Computed values

the bcc V(110) / bcc W(110) junction, listed from the bottom up, matched at 9:8 surface cells, strained by up to 0.1%, each crystal's close-packed rows turned from the last one's by 19° by PBEsol + Landauer transport (remark: the same calculation in r2SCAN missed its lab check; an idealized interface; its magnetic state is unsure) → specific resistance 1.29 fΩ m², mean electron reflection probability (incident from the lower V) 77.5 %, mean electron reflection probability (incident from the upper W) 45.9 %, Landauer conductance per area 0.4793 ×10¹⁵ S/m²
the Σ19 (32-50)[0001] symmetric tilt grain boundary in hcp Zr by PBEsol + Landauer transport (remark: the same calculation in r2SCAN missed its lab check; a lower structure may exist; may depend on the cell's size; the boundary changed form in its last relaxation) → specific resistance 2.55 fΩ m², mean electron reflection probability 56.8 %, Landauer conductance per area 0.2231 ×10¹⁵ S/m²
TaN (40-43) twin boundary (WC type) by PBEsol + Landauer transport (remark: the same calculation in r2SCAN missed its lab check on pure metals' clean boundaries; a lower structure may exist; sensitive to the cell, as the crystal has few channels) → specific resistance 70.3 fΩ m², mean electron reflection probability 74.7 %, Landauer conductance per area 0.01063 ×10¹⁵ S/m²
the Σ9 (221) twin boundary in B20 CoSi by PBEsol + Landauer transport (remark: the same calculation in r2SCAN missed its lab check on pure metals' clean boundaries; sensitive to the cell, as the crystal has few channels; its magnetic state is unsure) → specific resistance 26.5 fΩ m², mean electron reflection probability 67.0 %, Landauer conductance per area 0.02525 ×10¹⁵ S/m²
the asymmetric 48.9° grain boundary (1 -4 0)/(-10 -2 7) (Σ51) in fluorite PtAl2 by r2SCAN + Landauer transport (remark: this method missed its lab check on pure metals' clean boundaries) → specific resistance 1.01 fΩ m², mean electron reflection probability (incident from the (1 -4 0) grain) 48.6 %, mean electron reflection probability (incident from the (-10 -2 7) grain) 47.5 %, Landauer conductance per area 0.4769 ×10¹⁵ S/m²